Calculated properties

Compound & System & Theory & Remark & Mean adsorption energy per adsorbate (negative if bound) (3.6 per nm²) [eV] \\
\hline
an adlayer of C6H6 on Mo(110) & 1.12 nm² cell & rev-vdW-DF2 & not checked against measurements; a forced packing, past saturation & -1.44 \\